Simulation summary

AgPtPdS3 [C2/m]
functional: HSE06 hybrid DFT
average nearest-neighbor distance around Pd (CN = 4): 2.323 angstrom
average nearest-neighbor distance around Pt (CN = 4): 2.358 angstrom

Pt2PdK2Te4 [Fmmm]
functional: HSE06 hybrid DFT
average nearest-neighbor distance around Pd (CN = 4): 2.617 angstrom